[rev-vdW-DF2] CF2C(O)O* fragmentation step giving CF2* + CO2* on an Rh(100) slab (remark: not checked against measurements): ΔE of reaction with adsorbates at infinite separation = -0.34 eV